DFT results

formula	system	theory	remark	result
the reaction NbH3Cp2* → NbH2Cp2* + H* on Si-terminated NbSi2(10-12)	-	r2SCAN+rVV10//rev-vdW-DF2	this method puts whole depositions too far uphill	reaction energy E_rxn, non-interacting separate adsorbates -1.20 eV
F_O defect in a-In-Ga-Zn-O with a cation ratio of In:Ga:Zn = 1:3:2	O site, first coordination shell in the undefected structure: 2 Ga (1.86, 1.89 Å) + 1 In (2.19 Å)	HSE06 (relaxed in HSE06)	a learned potential made the glass; not checked against measurements; one site in one model	energy change on filling the oxygen vacancy from ½F₂ (charge 0 before and +1 after, Fermi level at the conduction band edge, negative if favourable) -4.21 eV; energy change on filling the oxygen vacancy from ½F₂ (charge +2 before and +1 after, Fermi level at the conduction band edge, negative if favourable) -5.20 eV